Simulation summary

Compound; Theory; Remark; Electronic reaction energy [eV]; Reaction free energy with each gas at 1 bar (200 °C) [eV]; Reaction free energy with each gas at 1 bar (300 °C) [eV]; Reaction free energy with each gas at 1 bar (400 °C) [eV]
deposition of solid Mo from gaseous MoO2I2 and H2 by MoO2I2 + 3 H2 → Mo + 2 H2O + 2 HI, with all other species gaseous; r2SCAN+rVV10//rev-vdW-DF2; this method missed its lab check, putting depositions too far uphill; 0.41; 0.57; 0.54; 0.51